## altaite (PbTe), sheared by +1.2% between the [110] and [001] axes
HISS results
calculated band gap E_g: 1.18 eV
experimental value: unstrained PbTe (rock salt, Fm-3m): band gap = 0.31 eV (300 K)

## PbMoO4 [I41/amd]
DD-PBE0 results
calculated band gap E_g: 4.73 eV

## Mg4IrPtIn2 [P-6m2]
optB88-vdW results
calculated band gap E_g: 0.00 eV

## La2NiSnO6 [P4/mmm], 4.5 GPa
GGA-PBEsol results
calculated band gap E_g: 0.00 eV